Computed values

| crystal | symmetry | case | method | remark | result | measured |
|---|---|---|---|---|---|---|
| Cd2 Mg1 Te5 Zn2 | R3m | - | DFT-r2SCAN | - | hole eff. mass (directional harmonic avg.) 0.306 mₑ | - |
| SnSi11 | P-4m2 | neutral Si vacancy (site 6 of 6), 24-atom cell, Sn-rich | DFT-r2SCAN | doubtful: it includes the strain energy of another functional's geometry | formation energy 3.85 eV | - |
| B1 BaTe | - | - | DFT-PBEsol | - | static relative permittivity 12.9 | - |
| Ga1 In3 N4 | Pm | - | DFT (LDA) | - | a 5.543 Å; b lattice parameter 3.409 Å; c 5.939 Å; β (conventional cell) 90.11 ° | - |
| L10 AuCu | P4/mmm | (110) facet, slab thickness = 16.0 Å | DFT-PBE | doubtful: it includes the strain energy of another functional's geometry | γ_surf 1.11 J m-2 | - |
| calcite (CaCO3) | - | Vac_Ca⁰, 40 atoms per supercell | DFT-r2SCAN | - | net spin magnetisation per cell 2 Bohr magnetons; largest on-site spin moment 0.149 Bohr magnetons | - |
| Ca3 S2 Se1 | P-6m2 | (11-20) facet, slab thickness = 6.0 Å | DFT (LDA) | doubtful: it includes the strain energy of another functional's geometry | γ_surf 0.93 J m-2 | - |
| Hf1 O8 Si2 Zr1 | I-4m2 | - | RPBE | - | theoretical maximum gap around the Fermi energy 4.713 eV; theoretical energy gap between occupied and unoccupied states 4.713 eV | - |
| wurtzite SiC | - | - | BLYP+D3 | - | theoretical band gap Eg 2.63 eV | band gap = 3.3 eV (2H) |
| In2Ga3AlSb4As2 | Cm | - | PET-OMat-S (machine-learned potential) | - | modulus of rigidity (Hill average) 26.11 GPa; modulus of elasticity (Hill average) 65.50 GPa; largest normal-mode wavenumber at the simulation cell's Brillouin-zone center 305.4 1/cm; alloy formation enthalpy from the Cm parent compounds In2Ga3AlAs6 and In2Ga3AlSb6 26.97 meV atom⁻¹ | - |
| monoclinic HfO2 | P21/c | (001) facet, slab thickness = 7.9 Å | DFT (LDA) | - | valence band maximum below the vacuum level 7.40 eV | - |
| Ge5 Si1 Ta3 | C2 | (001) facet, slab thickness = 13.5 Å | DFT-PBE | - | density of states within about 0.2 eV of the Fermi energy 0.542 states/eV per atom | - |